PBEsol on HSE06 geometries gives an O–vacancy defect pair (O_{C}–V_{Si}) in β-SiC (3C polytype, charge -1, spin 1/2, about Cs symmetry, nucleus: Si with 4 C at 1.83 to 1.91 Å, 1.83 Å from the atom with the most spin) (remark: not a gapped ground state in this method; the isotropic part lacks core polarization) a ²⁹Si Fermi contact term of 21.6 MHz and a ²⁹Si dipolar hyperfine coupling T (A∥ = a_iso + 2T) of 0.36 MHz.
DD-PBE0 gives N on O's site in amorphous In-Ga-Zn oxide (In:Ga:Zn = 1:1:4) (at an O site originally bonded to Zn at 1.97 Å, Zn at 1.97 Å, In at 2.08 Å, In at 2.48 Å, Fermi level at the conduction band minimum, against ½N2 and ½O2) (remark: a learned potential made the glass; not checked against measurements, and a related check on crystals missed; a single hole may be bound too weakly; one site in one model) a defect formation energy E^f[X^q] for q = 0 of 4.75 eV.
optB88-vdW//rev-vdW-DF2 predicts that Mo(NH₃)F₅* dissociation to MoF₅* + NH₃* on β-Mo₂N(001) (Mo/N termination) (remark: the same calculation in rev-vdW-DF2 missed its lab check) has a reaction barrier measured from the adsorbed reactant of 0.02 eV.
CCSD(T)//ωB97X-D3(BJ) predicts that dissociative electron attachment to gas-phase CuHF yielding CuH⁻ + F (remark: not checked against measurements) has a thermodynamic threshold energy at 0 K of 2.92 eV.
r2SCAN+rVV10 gives a Cl atom (bonded to Ta; Cl-Ta 2.33 Å; one of 4 alike) of intact adsorbed TaCl5 on a-SiO₂ (4.1 OH/nm²) (at a coverage of 0.69/nm²) (remark: one small patch, and a learned potential made the glass; the surface is metastable, as it has a lower form) a height z (z = 0 at the top heavy atom of the adsorbate-free surface) of 1.6 Å.
r2SCAN-D4/SMD//B3LYP-D4 gives the reaction Si(OH)(NH₂)₃ + H₃PO₄ → NH₃ + Si(OH)(NH₂)₂(OP(O)(OH)₂) in water (un-ionized molecules at 1 M in pure water, without explicit solvation) (remark: checked against only a few measurements) a free-energy change ΔG from reactants to products at 25 °C of -80.0 kJ mol⁻¹.
ωB97M-V without VV10//ωB97X-D3(BJ) predicts that gaseous SiMe2(CF3) (name: dimethyl(trifluoromethyl)silicon) (remark: not checked against measurements) has a static electronic polarizability (αxx + αyy + αzz)/3 of 10.6 Å3.
RPBE//rev-vdW-DF2 gives SiH₂Br₂ on Si-terminated tetragonal MoSi₂(112) (remark: the same calculation in rev-vdW-DF2 missed its lab check) a ΔE_ads (negative for stable adsorption) of 0.18 eV and a formation energy taking HBr(g), SiH₄(g) and H₂(g) as reference states of -1.20 eV.
PBE0-D3(BJ)//ωB97X-D3(BJ) gives the reaction SbBr₂(NH₂)(g) + e⁻ → SbBr₂(g) + NH₂⁺(g) + 2e⁻ (remark: not checked against measurements) a thermodynamic threshold energy at 0 K of 13.80 eV.
transition-state theory on r2SCAN+rVV10 predicts that the reaction [C4H12NSi]* + Ru(tmm)(CO)3 → [C4H12NSi]Ru(tmm)(CO)2* + CO (Ru(tmm)(CO)3 = tricarbonyl(trimethylenemethane)ruthenium) at a full inhibitor layer of bis(dimethylamino)dimethylsilane (bound by SiMe2(NMe2)2 + H* → SiC4H12N* + C2H7N; 3.1 per nm²) on a-Ta₂O₅ (4.7 OH/nm²) (1.27 nm² supercell, gas pressure 10 Pa) (remark: not checked against measurements; an unconfirmed saddle; one patch of a glass that a learned potential made; the slab has a lower form; with estimated vibrations) has an Arrhenius parameter Ea for the rate constant from the adsorbed state at 250 °C of 1.76 eV, a base-10 logarithm of the Arrhenius A factor for reaction from the adsorbed precursor state in s⁻¹ at 250 °C of 12.9, a base-10 logarithm of the unimolecular rate constant from the adsorbed state in s⁻¹ at 250 °C of -4.0, a log10 of the reverse rate constant in s⁻¹ at 250 °C of 7.8 and a log10 of the reaction probability per surface collision at 250 °C of -18.4.
HSE06 on r2SCAN geometries predicts that a Ga atom (neighbours O at 1.85, 1.87 and 1.87 Å; nearest metal Ga at 3.15 Å; 1.87 Å from the defect) with the most spin in its sphere at an O vacancy (charge +1; the missing O was bonded to 1 In, 1 Ga and 1 Zn; nearest metals Ga at 1.9 Å, In at 2.1 Å, Zn at 2.2 Å, Ga at 3.6 Å and Ga at 3.7 Å) in a-InGaZnO₄ cooled at a rate of 3 × 10¹² K/s (remark: a learned potential made the glass; this form is never the stable one in HSE06) has a s-orbital spin population in the atom's PAW sphere of 0.130 electrons, a p spin population ρp inside the atom's PAW sphere of 0.113 electrons and a d-projected spin population within the atomic PAW sphere of 0.006 electrons.
rev-vdW-DF2 predicts that the dissociation of Al(Me-amd)Cl* into Al(Me-amd)* and Cl* on Al/Ir-terminated IrAl(110) (Me-amd: N,N'-dimethylacetamidinate) (remark: this method puts whole depositions too far uphill) has a reaction energy E_rxn, non-interacting separate adsorbates of 0.29 eV.
GGA-PBEsol gives vacancy-compensated Yb-doped ZrO₂ (monoclinic, P21/c) with 18.8% Yb on cation sites and 4.69% vacancies on O sites (cell and ions relaxed to zero stress, single Zr₂₆Yb₆O₆₁ SQS cell) (remark: not checked against measurements; the monoclinic phase is strongly distorted) a direction-averaged optical permittivity of 5.03.
r2SCAN+rVV10 gives SiMe3(OH) adsorbed on fluorinated monoclinic HfO2(-111), with 18.3 F per nm² (coverage 0.76 per nm², intact) (remark: the surface is metastable, as it has a lower form; a bond of the surface opens) a shortest adsorbate–surface O–Hf distance of 2.20 Å, a smallest H-acceptor separation among adsorbate-donated O-H···F hydrogen bonds of 1.56 Å, a maximum change in Si–O bond length upon adsorption of 0.087 Å, a maximum change in O–H bond length upon adsorption of 0.031 Å and a maximum change in Si–C bond length upon adsorption of -0.014 Å.
r2SCAN + T-matrix and Boltzmann transport gives N on the O site (N_{O}) in monoclinic Ga₂O₃ (3-coordinated O site shared by two Ga tetrahedra, net charge +1, nitrogen shifted off the lattice site, phonon–carrier scattering omitted, N_defect = 1×10^20 cm^-3) (remark: this method missed its lab check on dopants that give free carriers; the longest shear waves are probably too slow) a mean inverse phonon lifetime at 1 THz from the defect mass difference alone of 6e-05 ns⁻¹.
ωB97M-V/SMD//B3LYP-D4 with no outer waters gives water-solvated C₆H₉N₃O₂ (singlet, protonated at amine N and ring N; ligand, in any protonation state: L-histidinate) an orbital energy of the HOMO of -8.819 eV, a LUMO eigenvalue (state may have diffuse character) of 1.035 eV, a ΔE_solv (continuum model) of -175.1 kJ mol⁻¹ and a dipole moment of 13.22 D.
ωB97M(2)//PBE0-D3(BJ) predicts that the gas-phase reaction Ta(NEtMe)5 → Ta(NEtMe)4 + NEtMe (remark: not checked against measurements) has a BDE_298 of 295.8 kJ mol⁻¹.
optB88-vdW//rev-vdW-DF2 gives CH₃C(CH₂)NH₂(ads) → CH₂C(CH₂)NH₂(ads) + H(ads) on Ni-terminated δ-Ni₂Si(100) (axes b < a < c) (remark: the same calculation in rev-vdW-DF2 missed its lab check) a reaction barrier measured from the adsorbed reactant of 1.00 eV and an ETS relative to the gas-phase reactant of -0.86 eV.
binary-encounter-Bethe (BEB) theory on Hartree-Fock orbitals with an ωB97M-V threshold predicts that gaseous SiF3(NEt2) (name: (diethylamino)trifluorosilane) (remark: not checked against measurements) has a maximum total electron-impact ionization cross section of 16.6 Å² and a peak position of the electron-impact ionization cross section of 90 eV.
r2SCAN+rVV10 predicts that an isolated slab with 5 metal-atom layers built from bulk P21/c ZrO₂ in the (111) orientation (NH₃ coverage of 1 per 49 Å² on each side) (remark: not checked against measurements) has an average net cation charge from Bader analysis in cation layer 1 from the surface, mean of both surfaces of 2.64 e, an average net cation charge from Bader analysis in cation layer 2 from the surface, mean of both surfaces of 2.67 e and an average net cation charge from Bader analysis in cation layer 3 from the surface, mean of both surfaces of 2.67 e.
rev-vdW-DF2 gives L12 TiZn₃ (Pm3̄m, #221) a closest Ti-Zn contact of 2.757 Å and a closest Zn–Zn separation of 2.757 Å.
r2SCAN ΔSCF on r2SCAN+rVV10 geometries predicts that a surface Co atom (bonded to 9 Co, and to C of the adsorbate; 0.1 Å above the adsorbate-free surface's top heavy atom) beside reacted MgCp2 (split into C5H5Mg (on Co) and C5H5 (on Co)) on pristine cobalt (0001) substrate (at a coverage of 1.19/nm²) (remark: its lab check passed, but had no case like this; other products may be lower; about the mean of a spin-split line) has an EB(Co 2p3/2) − EB(substrate Co 2p3/2) of -0.04 eV, an initial-state Co 2p3/2 chemical shift referenced to the substrate signal of -0.05 eV and a Co 2p3/2 XPS shift due to final-state effects, measured from the substrate's own peak of 0.01 eV.
r²SCAN predicts that a Zn atom (bonded to 4 O; 3.46 Å from the defect) at an O vacancy holding two H (charge 0; as two H on metals; the missing O was bonded to 1 In, 1 Ga and 2 Zn; nearest metals In at 1.9 Å, Ga at 2.0 Å, Zn at 2.1 Å, Zn at 2.2 Å and Zn at 3.6 Å) in amorphous InGaZnO_x (In/Ga/Zn molar ratio 2/1/1) (remark: not checked against measurements; a learned potential made the glass; with the core hole its sign may differ) has a Zn 1s BE shift (initial state only) vs. mean Zn BE of the defect-free film of -0.03 eV and a change in the atom's initial-state Zn 1s binding energy on introducing the defect of -0.04 eV.
r2SCAN-D4//ωB97X-D3(BJ) gives dissociative electron attachment to gas-phase SO₂F₂ yielding SOF₂⁻ + O (remark: not checked against measurements) a thermodynamic threshold energy at 0 K of 3.03 eV.
ωB97X-D3(BJ) gives gaseous MnI(CO)4 (name: tetracarbonyliodomanganese) a widest angle at manganese between Mn–C and Mn–I bonds of 135 deg.
ωB97X-D3(BJ) predicts that the gas-phase Ru(CO)₄ + NH₃ → RuH(NH₂)(CO)₄ oxidative addition transition state (singlet PES) has a N-H distance (breaking bond) of 1.53 Å, a breaking-bond N-H MBO of 0.32, a length of the developing ruthenium–nitrogen bond of 2.17 Å, a Mayer bond order of the forming Ru-N bond of 0.53, a length of the developing ruthenium–hydrogen bond of 1.65 Å and a Mayer bond order of the forming Ru-H bond of 0.60.
r2SCAN+rVV10 gives rutile TiO2 ((110) film strained 50% of the way to the lattice of RuO2, space group Cmm2, the ideal rutile cell's axes a ≤ b) (remark: not checked against measurements) a lattice parameter a of 4.537 Å, a unit-cell dimension b of 4.537 Å, a unit-cell edge length c of 3.028 Å, a volume per f.u. of 31.17 Å3 and a greatest deviation of any interaxial angle from 90° of 0.3 deg.
RPBE//rev-vdW-DF2 gives the reaction MoOI3* → MoOI2* + I* on Si-terminated Mo3Si(110) (remark: the top lies below the separated reactants or products) a reaction barrier measured from the adsorbed reactant of -0.07 eV.
r2SCAN-D4//ωB97X-D3(BJ) predicts that the gas-phase dissociative ionization e⁻ + Sc(OMe)3 → Sc(OMe)2 + OCH3⁺ (rearranged) + 2 e⁻ (remark: not checked against measurements) has a thermodynamic threshold energy at 0 K of 12.12 eV.
ωB97M-V//ωB97X-D3(BJ) gives gaseous InMe2(dmae) (name: (2-dimethylaminoethoxo)dimethylindium) (remark: not checked against measurements; the ion is at best metastable) a VDE of the rearranged anion of 1.56 eV.
ωB97M-V//ωB97X-D3(BJ) predicts that SiHCl₃ + NH₂ → SiCl₃ + NH₃ (abstraction, gas phase) (remark: this method missed its lab check on activation energies) has an enthalpy of activation at 298 K (doublet pathway, from separated reactants) of 15.1 kJ mol⁻¹.
HSE06 on r2SCAN+rVV10 geometries predicts that Ca,Nb-codoped polar orthorhombic Hf₀.₅Zr₀.₅O₂ (Pca2₁) with 6.25% Ca and 12.5% Nb on the cation sites (fully relaxed at zero stress, one Hf₁₃Zr₁₃Nb₄Ca₂O₆₄ special quasirandom structure, uniform switching path that exchanges the polar and spacer layers) has a calculated band gap (at the transition state) of 4.56 eV.